## Cu2CdSiSe2Te2 (C2)
r²SCAN results
me*: 0.10 m0

## Zr2NbRh2 (Immm, orthorhombic), using the Zr2NbCo2 cell parameters
r²SCAN results
density of states N(E) averaged over approximately EF ± 0.2 eV: 0.755 states/eV per atom
VRH shear modulus G: 50.44 GPa
VRH Young's modulus: 142.3 GPa
VRH Poisson's ratio: 0.410
aggregate compressional wave velocity VP: 5.912 km s⁻¹
polycrystalline shear wave velocity: 2.306 km s⁻¹

## HfV2C2 (Immm, orthorhombic)
PET-MAD-S 1.6 (machine-learned potential) results
remark: without LO-TO splitting
top zone-centre optical mode: 653 1/cm

## 2H-niobium disulfide, uniaxial strain ε = -2% along [11-20]
rMGGAC results
calculated band gap: 0.00 eV
experimental value: unstrained NbS2 (2H, P63/mmc): band gap 0 eV (a metal, no gap)

## Sr2YScAg4Zn4 (C2/m, monoclinic)
r²SCAN results
volume per atom: 22.8 Å3/atom

## GaBN2 (P3m1, trigonal), (0001) plane strained biaxially by -2%
PBEsol results
static dielectric constant: 9.8

## NbMoSe4 (Amm2, orthorhombic)
HSE06+D3(BJ) results
calculated band gap: 0.00 eV

## FeCoPtMn5 (Pmm2), on the lattice of FeCoPtNi5
r²SCAN results
density of states N(E) averaged over approximately EF ± 0.2 eV: 0.987 states/eV per atom
spin polarization ratio near the Fermi energy: 35.91 %
maximum local spin moment: 3.107 μ_B

## SrCu2SiSe4 (I222, orthorhombic)
PBEsol results
volume per atom: 22.5 Å3/atom

## Ni2Mo3O8 (P63mc, hexagonal), uniaxial strain ε = -1% along [0001]
PBEsol+DMFT results
remark: doubtful: a label or description may not fit the structure that was computed
largest persistent d-electron local moment in the paramagnet: 1.870 μ_B
largest instantaneous d-shell magnetic moment: 1.919 μ_B

## Li2CaAg2P2 (R-3m, rhombohedral)
PBEsol results
density of states N(E) averaged over approximately EF ± 0.2 eV: 0.132 states/eV per atom

## PbCdSnS3 (P3m1, trigonal)
MS0 results
me*: 0.26 m0

## post-aragonite calcium carbonate, pressurized to 4 GPa
LDA results
remark: doubtful
hole effective mass (harmonic mean over directions): 1.329 m0

## cesium hexafluoroiodate(V) (R-3m, rhombohedral)
MN12-L results
absorption edge at α = 10 μm⁻¹: 4.369 eV
589 nm reflectivity: 6.537 %
refractive index at a wavelength of 589 nm: 1.687
k at 589 nm: 0.000
refractive index at a wavelength of 193 nm: 1.559
k at 193 nm: 0.004

## manganese(II) fluoride (P4/nbm, tetragonal)
LMBJ results
magnetization M: 0.00 μB per atom

## MnIr8 (I4/mmm)
r²SCAN results
volume per atom: 14.1 Å3/atom

## Pd2PTe3 (P-3m1, trigonal)
PBEsol results
remark: without LO-TO splitting
top zone-centre optical mode: 240 1/cm

## NbMo3C4 (Fmm2, orthorhombic)
r²SCAN results
theoretical density: 8.367 g/cm^3
average nearest-neighbor distance ⟨dNN⟩: 2.182 Å
lattice parameter a: 5.677 Å
b: 5.900 Å
c: 10.16 Å
mean distance d_avg of the 6 nearest atoms from the Mo site: 2.206 Å

## Ruddlesden-Popper strontium orthostannate (I4/mmm, tetragonal), pressurized to 1.5 GPa
r²SCAN results
hole effective mass (harmonic mean over directions): 1.375 m0

## InAl5As3Sb3 (P3m1)
HSE06 results
calculated smallest direct gap: 1.041 eV
hole effective mass (harmonic mean over directions): 0.240 m0

## Sc3Ir2Hg3 (P-62m, hexagonal)
r²SCAN+SOC results
volume per atom: 19.2 Å3/atom

## Rb2CdPbTe4 (I-42m)
BLYP+D3 results
incompressibility: 20 GPa

## CdHgSTe (P3m1, trigonal), (11-20) plane strained biaxially by +1.5%
PET-MAD-S 1.6 (machine-learned potential) results
lowest optical-branch frequency at the BZ center (negative for an imaginary mode): 29.87 1/cm

## Zr6CrSb2 (P-62m, hexagonal)
HSE06 results
formation energy per atom: -0.40 eV atom⁻¹